formula  symmetry  case  functional  remark  substitution energy [eV]
Cl3 Cs2 Li1  P2₁/m  Te_Cl (7-fold site), 1 in 12  GGA-PBE  -  3.48
LuIn3  Pm-3m  Sc substituting for Lu, 1 in 8  PET-OMat-S (machine-learned potential)  -  0.13
Hf2S  P63/mmc  Ta substituting for Hf, 1 in 16  GGA-PBE  -  1.03
PbGeSi14  P-42m  Al substituting for Si (site 5 of 5), 1 in 28  GGA-PBEsol  doubtful: it includes the strain energy of another functional's geometry  0.41
Al2 Cd1 Se4  I4₁/amd  Hg_Cd, 1 in 4  GGA-PBEsol  -  0.71
Co1 S1 Sb1  P2₁3  N_S, 1 in 8  r²SCAN  doubtful  3.38
MnP-type PtSi  -  As_Si, 1 in 16  GGA-PBE  -  1.13
Mg4S3Te  P3m1  Sb substituting for Te, 1 in 4  SevenNet-l3i5 (machine-learned potential)  -  1.48
C2 Ge3 Si4 Sn1  Cm  Sb_Ge (site 3 of 3), 1 in 9  DFT-LDA  doubtful: it includes the strain energy of another functional's geometry  0.98
Sn2GeSi  R3m  Sb substituting for Sn (next to 1 Si and 3 Sn), 1 in 14  PW91  doubtful: it includes the strain energy of another functional's geometry  0.12
Ga1 N3 Sc2  P3̄m1  Zr_Sc, 1 in 8  SCAN  doubtful: it includes the strain energy of another functional's geometry  0.62
Ga1 In1 O4 Zn1  R3m  Li_Zn, 1 in 4  DFT-LDA  doubtful: it includes the strain energy of another functional's geometry  1.08
defect chalcopyrite ZnGa₂S₄  I4̄  Cd_Zn, 1 in 5  DFT-LDA  doubtful: it includes the strain energy of another functional's geometry  0.50
Ta2VC3  C2/m  Mo substituting for Ta, 1 in 10  DFT-LDA  doubtful: it includes the strain energy of another functional's geometry  1.40
IrSn2  Fm-3m  Cd substituting for Sn, 1 in 16  optB88-vdW  doubtful: it includes the strain energy of another functional's geometry  0.13
Hf2 N2 S1  P6₃/mmc  C_N, 1 in 12  MACE-MPA-0 (machine-learned potential)  -  2.92